DFT results

germanium diselenide (GeSe₂) (space group #122) | HSE06 | cell volume per atom: 28.7 Å^3/atom